[B2GP-PLYP-D3(BJ)//ωB97X-D3(BJ)] the gas-phase dissociation AlCl(OMe) → Al(OMe) + Cl (remark: not checked against measurements): bond dissociation energy at 0 K = 2.97 eV
[r2SCAN on r2SCAN+rVV10 geometries] bare Mo(110), Cl atom (bonded to 3 Mo of the surface; one of 2 alike) of the adsorbed product of the step SiH2Cl* → SiH2* + Cl* (earlier: SiH2Cl2 dissociates at its bond to Cl), coverage 0.89 per nm² (remark: the product may have lower forms): Bader charge of Cl (ground state) = -0.63 e, Bader charge of Cl (with the core hole, counting its charge) = -0.11 e, adsorbate's gain of Bader electrons with the core hole (which overstates the charge transfer) = 0.53, range of the initial-state Cl 2p3/2 shifts over the like atoms (highest less lowest) = 0.06 eV
[LDA on r2SCAN geometries] cubic RhAl (space group Pm-3m), slip by 1/2[1-11] on (110), under 3% tensile strain along the plane's normal, counting the work against that constant stress (remark: not checked against measurements; the energy rises all the way to the end): unstable stacking fault energy (relaxed only along the normal) = 987 mJ/m²
[scalar-relativistic r2SCAN] isolated Na⁰–Cs⁰ atom pair, lowest electronic state found, spin-unrestricted: expectation value of S² (3.25 Å apart) = 0.00
[CCSD(T)//ωB97X-D3(BJ)] cleavage of the TiF2(OH)–F bond in gas-phase TiF3(OH) (remark: not checked against measurements): bond dissociation energy at 0 K = 5.78 eV
[harmonic transition-state theory on optB88-vdW//rev-vdW-DF2] dissociation of adsorbed SiF3CH3 into adsorbed CH3 and SiF3 on Si-terminated hexagonal MoSi2(10-11) (remark: the same calculation in rev-vdW-DF2 missed its lab check on barriers): log10 of the forward rate constant in s⁻¹ (200 °C) = -9.3, log10 of the forward rate constant in s⁻¹ (300 °C) = -5.7, log10 of the forward rate constant in s⁻¹ (400 °C) = -3.1, log10 of the backward rate constant in s⁻¹ (300 °C, per site at unit coverages) = -6.5, log10 of the reaction probability per collision from the gas (300 °C) = -18.0
[DFT-r2SCAN] In2O3 (amorphous), O atom (bonded to 4 In; 3.06 Å from the defect) (the higher in coupling of 2 such) at an O vacancy holding two H (charge 0; as two H on metals; the missing O was bonded to 4 In; nearest metals In at 2.1 Å, In at 2.4 Å, In at 2.7 Å, In at 2.8 Å and In at 3.5 Å) (remark: such values missed their lab check; a learned potential made the glass; includes a lasting rearrangement of the glass): quadrupole coupling C_Q of ¹⁷O = 2.50 MHz, field-gradient asymmetry η = 0.28
[r2SCAN+rVV10] wurtzite AlN with 8.33% Ga and 8.33% Lu on the cation sublattice, stress-free, one quasi-random Al40Ga4Lu4N48 cell (remark: this method missed its lab check): optical permittivity perpendicular to c = 4.53, optical permittivity along c = 4.69
[HSE06 on r2SCAN geometries] low-density non-crystalline InGaZnO4 (mass density 5.24 g/cm³), O atom (bonded to 3 In and 1 Zn; 2.67 Å from the defect) at interstitial H (charge -1; as H on metal; nearest metals In at 1.8 Å, In at 1.9 Å, Zn at 2.6 Å, Ga at 2.8 Å and In at 3.4 Å) (remark: such values missed their lab check; a learned potential made the glass; usually not the lowest form at this charge; includes a lasting rearrangement of the glass): quadrupole coupling C_Q of ¹⁷O = -2.95 MHz
[DFT-HSE06] Si4O5N2/Si(001) interface, Si dangling bond (backed by three Si, a centre of the Pb family) with added F near the interface, 0.9 Å into the Si from interface 1 (remark: one site in one model; shallow levels aren't counted; a lower structure may be missing): stable charge across the gap of Si = 0.00 e
[DFT-r2SCAN] amorphous oxide with a metal composition of In:Ga:Zn = 5:1:3, In atom (with a share of the trapped electrons; neighbours O at 2.08, 2.22, 2.28 and 2.59 Å; nearest metal In at 2.84 Å; 2.0 Å from the defect) at an O vacancy (charge 0; the missing O was bonded to 3 In and 1 Ga; nearest metals In at 2.0 Å, In at 2.1 Å, In at 2.3 Å, Ga at 2.6 Å and In at 3.5 Å) (remark: a learned potential made the glass; it may ionize in a larger cell): gain of s electrons in the atom's sphere (relative to the same atom without the defect) = 0.23
[PBEsol on rescaled r2SCAN geometries] hexagonal WC (space group P-6m2), free-standing 0.65 nm diameter [10-10] nanowire, 16 atoms per repeat, as W8C8, 300 K, current along the wire (remark: not checked against measurements; functionals differ widely on its moments): ballistic conductance (Fermi level shifted by -0.2 eV) = 2.42 G₀, ballistic conductance (Fermi level shifted by -0.1 eV) = 0.452 G₀, ballistic conductance (Fermi level shifted by +0.1 eV) = 0.458 G₀, ballistic conductance (Fermi level shifted by +0.2 eV) = 1.95 G₀
[r2SCAN-D4//ωB97X-D3(BJ)] gas-phase dissociative electron attachment e⁻ + CuF(dmap) → CuF + dmap⁻, dmap: 1-dimethylamino-2-propoxo (remark: not checked against measurements): thermochemical threshold energy at 0 K = 2.02 eV
[r2SCAN+rVV10] gaseous 1-dimethylamino-2-propanol (Hdmap), N atom (bonded to 3 C), isolated molecule: shortest bond length N-C = 1.45 Å, longest bond length N-C = 1.46 Å
[vdW-DF2] SF6/Pt(111), clean surface, coverage 0.94 per nm², intact (remark: the same calculation in r2SCAN+rVV10 missed its lab check): adsorption energy (negative if bound) = -0.25 eV
[r2SCAN+rVV10] α-MoO3(010) following HF adsorption on the bare surface to θ = 5.4 nm⁻², removal of one surface atom as H2O(g), 1.29 nm² cell (remark: not checked against measurements; a rebuilt layer, which a real surface needn't reach; an upper bound; the slab may be too thin): removal energy (at the easiest site found, with any ligands taken from the surface) = 0.97 eV